Computed values

1. zinc-blende BP (space group F-43m), (110) surface, 9.6 Å film: HSE06 ionisation energy 6.05 eV
2. Y2CH2 (space group P-3m1), (11-20) surface, 5.4 Å film: PBE (remark: doubtful) work function Φ 2.63 eV
3. europium manganese oxide (EuMnO2) (space group R-3m, No. 166): PBE (remark: not the ground state) lattice parameter a 3.422 Å, unit-cell edge length c 16.06 Å, crystal density 7.309 g/cm3, average nearest-neighbor distance 2.351 Å, shortest nearest-neighbor distance 2.313 Å
4. Ga3Te2Se (space group C2/m, No. 12), point defect Fe_Ga (next to 1 Ga, 2 Se and 1 Te), 1 of 18 replaced: PBE+D3(BJ) lattice parameter a 17.31 Å, b-axis lattice constant 4.008 Å, unit-cell edge length c 10.17 Å, average bond length at the dopant site (4 nearest neighbors) 2.482 Å, change in cell volume per atom -0.770 %
5. Ge2SSe (space group P21/m, No. 11), free-standing 2D crystal, layer count 3: LDA electron affinity χ 3.85 eV
6. Nb4SiCN2 (space group I4/mmm, No. 139): PBE density of states N(E) averaged over approximately E_F ± 0.4 eV 0.539 states/eV per atom
7. PbGeSi4 (space group P3m1): CHGNet 0.3.0 (machine-learned potential) (remark: doubtful: it relaxed to a cell whose proportions differ from the given one's by over 8%) atomic volume 24.0 Å^3/atom
8. Sn2SeTe (space group R-3m, No. 166), (11-20) surface plane, d_slab = 8.6 Å: HSE06 ionisation energy 4.70 eV